Calculated properties

crystal	symmetry	case	theory	remark	result	measured
KTeOF3	P2_1	-	hybrid DFT (HSE06)	-	calculated maximum bandgap in the neighbourhood of the Fermi energy 5.990 eV; calculated gap between the highest occupied and lowest unoccupied levels 5.990 eV	-
ZrTiPt2Si2	P-4m2	Ge on the Si site (site 2 of 2), site fraction 1/8	hybrid DFT (HSE06)	-	calculated maximum bandgap in the neighbourhood of the Fermi energy 1.754 eV; calculated gap between the highest occupied and lowest unoccupied levels 1.754 eV	-
Se2F	P1	Cl substituting for Se (site 4 of 4), 4.17% Cl	HSE06+D3(BJ)	-	calculated maximum bandgap in the neighbourhood of the Fermi energy 1.001 eV; calculated gap between the highest occupied and lowest unoccupied levels 0.891 eV; net spin magnetic moment per cell 1 μ_B; maximum site-projected spin moment 0.427 μ_B	-
GeSb2Se2Te2	Cm	-	hybrid DFT (HSE06)	-	calculated maximum bandgap in the neighbourhood of the Fermi energy 0.326 eV; calculated gap between the highest occupied and lowest unoccupied levels 0.326 eV	-
In2Ga6Se7S	P3m1	-	HISS	-	calculated maximum bandgap in the neighbourhood of the Fermi energy 1.963 eV; calculated gap between the highest occupied and lowest unoccupied levels 1.963 eV	-
Ga2Ti2O7	P2_1/c	neutral Ti vacancy, 44-atom host supercell	DFT (r2SCAN)	-	calculated maximum bandgap in the neighbourhood of the Fermi energy 2.095 eV; calculated gap between the highest occupied and lowest unoccupied levels 0.523 eV	-
Ca5Ge3O11	P-1	Si on the Ge site (site 3 of 3), site fraction 1/6	hybrid DFT (HSE06)	-	calculated maximum bandgap in the neighbourhood of the Fermi energy 5.311 eV; calculated gap between the highest occupied and lowest unoccupied levels 5.311 eV	-
Bi2Fe4O9	Pbam	-	GW (G0W0@r²SCAN)	not the ground state	calculated maximum bandgap in the neighbourhood of the Fermi energy 2.804 eV; calculated gap between the highest occupied and lowest unoccupied levels 2.804 eV	band gap = 2.1 eV (approximate value)